Calculated properties

Within DFT (r2SCAN), a stack of SiO2 on Si(001) (interface 2) (remark: one small model of the interface; the same calculation in HSE06 missed its lab check) is found to have a valence band offset (VBM of Si less that of amorphous SiO2) of 3.27 eV and a conduction band offset (CBM of amorphous SiO2 less that of Si) of 2.33 eV.

A Hf atom (bonded to 5 O at 2.00 to 2.46 Å and 1 Mo at 3.46 Å; 2.5 Å into the monoclinic HfO2(010) from the electrode's outer plane) in a stack of monoclinic HfO2(010) between Mo(110) electrodes was studied in LAK ΔSCF on r²SCAN geometries (remark: atoms' shifts narrowly missed their lab check; one small model of the interface; a final state screened by an electron from the metal, up to 1 eV under the poorly screened one; the oxide's binding energies are probably too high), where its difference of the Hf 4f binding energy from that of gaseous HfF4 (the solid's counted from the Fermi level, and the gas's from the vacuum level) equals -9.32 eV.

one aluminum atom on an unsupported, defect-free monolayer of 1T-PtS₂ (at its final position after adsorption) was studied in r²SCAN+rVV10, where its Bader charge of Al equals 1.32 e, its Hirshfeld moment of Al equals 0.56 μB, its net spin moment equals 1 μB and its shortest Al-S distance equals 2.44 Å.

Within ωB97M-V//ωB97X-D3(BJ), MoO⁻ formation by gas-phase elimination of atomic O from MoO₂⁻ (remark: not checked against measurements; a ground state's spin is unsure) is found to have a dissociation energy at 0 K of 7.16 eV.

Bis(tert-butylimido)bis(dimethylamido)molybdenum adsorbed on a full inhibitor layer of ethanol (bound by EtOH + OH* → C2H5O* + H2O; 5.4 per nm²) on a-Al₂O₃ slab with 7.2 surface OH per nm² (1.11 nm² of surface per supercell) was studied in transition-state theory on rev-vdW-DF2//r²SCAN+rVV10 (remark: not checked against measurements; crowded by its periodic images; one patch of a glass that a learned potential made; the slab has a lower form; with estimated vibrations), where its log10 of the rate constant of molecular desorption in s⁻¹ (150 °C) equals 11.8.

single Pd atom on suspended single-layer InSe with one V_Se in the top face (at the saddle point for penetration through the sheet) was studied in r²SCAN+rVV10, where its height above the sheet's mid-plane equals -1.28 Å, its Bader charge of Pd equals -0.23 e, its Hirshfeld moment of Pd equals 0.00 μB, its net spin moment equals 0 μB, its shortest Pd-In distance equals 2.56 Å and its shortest Pd-Se distance equals 2.65 Å.

Within vdW-DF2, clean Si-Co-Si trilayer-terminated CoSi₂(111) with adsorbed ClF₃ (coverage 0.91 per nm², reacted: split into Cl (on Si) and 3 × F (on Si), 3 Cl-F bonds opened) (remark: not checked against measurements; the slab relaxes otherwise than in r2SCAN+rVV10; distant slab atoms move, so it may depend on the cell's size) is found to have a reactive adsorption energy from the gas (negative if exothermic) of -11.63 eV.

Within transition-state theory on optB88-vdW//r²SCAN+rVV10, the reaction Ru(dmbd)(CO)3 → Ru(dmbd)(CO)2* + CO (Ru(dmbd)(CO)3 = tricarbonyl(2,3-dimethylbutadiene)ruthenium) at a full inhibitor layer of butylphosphonic acid (bound by BuPO3H2 + OH* → PC4H10O3* + H2O; 3.4 per nm²), less one molecule per cell, on a-SiO₂ slab with 4.1 surface OH per nm² (1.45 nm² surface unit cell, gas-phase pressure of 10 Pa) (remark: not checked against measurements; from a constrained structure, not a true saddle; one patch of a glass that a learned potential made; the constraint may raise the top; the slab has a lower form; the true top may be higher; with estimated vibrations) is found to have a log10 of the rate constant of the reaction from the adsorbed state in s⁻¹ (250 °C) of -14.5.

Cl on Si's site in Ti5Si3 (P63/mcm) was studied in DFT (r2SCAN) (remark: not checked against measurements), where its formation energy relative to that of Cl's most stable site (extreme Ti-rich limit, where a native defect costs no energy) equals 0.32 eV, its formation energy relative to that of Cl's most stable site (extreme Si-rich limit, where a native defect costs no energy) equals 2.94 eV and its formation energy relative to that of Cl's most stable site (chemical potentials midway between their two extremes) equals 1.63 eV.

F substituting for Ni in an off-center position in nickel disilicide (No. 225) was studied in r²SCAN + defect scattering theory (remark: not checked against measurements; the real crystal may never be dilute in its defects), where its residual resistivity in the dilute limit equals 34.1 μΩ cm per at.%.

Within DFT (r2SCAN), hydrogen at an interstitial site complexed with a magnesium substitutional on zinc in B4 zinc monoxide (charge +1, Cs symmetry, local vibrational mode: the 7th highest of 7 found about its light atoms, in a phonon gap) is found to have a share of the mode's kinetic energy (on the defect's Mg) of 0.33, a share of the mode's kinetic energy (on a nearby Zn) of 0.08, a share of the mode's kinetic energy (on an O 0.97 Å from the defect's H) of 0.07, a share of the mode's kinetic energy (on an O 1.96 Å from the defect's Mg) of 0.07, a share of the mode's kinetic energy (on an O 1.94 Å from the defect's Mg, the higher in share of 2 such) of 0.04 and a share of the mode's kinetic energy (on an O 1.94 Å from the defect's Mg, the lower in share of 2 such) of 0.03.

Within LAK, YCd3 (Fm-3m) (r2SCAN structure) is found to have a product ρλ of resistivity and mean free path (constant mean free path) of 15.6 ×10⁻¹⁶ Ω m².

The reaction B-N + H2O → B-OH + H-N of one molecule with one B-N bond in SiBCN glass (H atomic fraction 8%, model stoichiometry Si₂₈B₂₄N₅₄C₈H₁₀) (B bonded to 2 N and 1 C is attacked and N bonded to 1 B and 2 Si leaves, its back bonds at 109° and 114° to the one 1.46 Å bond chosen for a low TS) was studied in r²SCAN on r²SCAN+rVV10 geometries (remark: barely checked against measurements; the glass is a bond-switching model; this glass's gap and easiest reactions may be those of defects; probably about 0.2 eV too low, to judge by coupled cluster on molecules; the attacked bond doesn't fully break), where its transition-state energy (relative to the free gas and the empty glass) equals 0.31 eV and its activation barrier (from the molecule's lowest state beside the bond) equals 0.86 eV.

Within DD-PBE0 + transition-state theory with r²SCAN prefactors, H at an interstitial site in amorphous In-Ga-Zn oxide (In:Ga:Zn = 3:2:1 at. ratio) (174-atom model no. 5) (remark: a learned potential made the glass; the activation energy is too high, to judge by measurements) is found to have an activation energy of the defect's diffusivity (charge +1, 100 to 400 °C) of 0.95 eV and a log10 of the diffusivity's Arrhenius prefactor in cm²/s (charge +1, 100 to 400 °C) of -2.1.

the reaction C2H2* → 2 CH* on Si-terminated Mo5Si3(110) was studied in harmonic transition-state theory on optB88-vdW//rev-vdW-DF2 (remark: the same calculation in rev-vdW-DF2 missed its lab check on barriers), where its log10 of the forward rate constant in s⁻¹ (200 °C) equals -3.4, its log10 of the forward rate constant in s⁻¹ (300 °C) equals -0.5, its log10 of the forward rate constant in s⁻¹ (400 °C) equals 1.6, its log10 of the backward rate constant in s⁻¹ (300 °C, per site at unit coverages) equals -0.4 and its log10 of the reaction probability per collision from the gas (300 °C) equals 0.0.

Within transition-state theory on optB88-vdW//r²SCAN+rVV10 (no better than guessing on published processes), the initial uptake of (cyclopentadienyl)tris(dimethylamido)hafnium after the inhibitor pivalic acid (100 Pa; a full layer wherever it stays) on bare Cu(111) versus amorphous SiO2 with 4.1 OH per nm² (precursor at 10 Pa) (remark: r2SCAN+rVV10 missed its lab check on sticking probabilities; first steps on ideal surfaces, not a film's selectivity; one patch of a glass that a learned potential made; the slab has a lower form; this approach missed its lab check on selectivity; uptake on Cu(111) is rough; uptake on SiO2 may be too low) is found to have a log10 of the uptake rate on Cu(111) over that on SiO2 (150 °C) of -15.7 and a log10 of the uptake rate on Cu(111) over that on SiO2 (250 °C) of -1.4.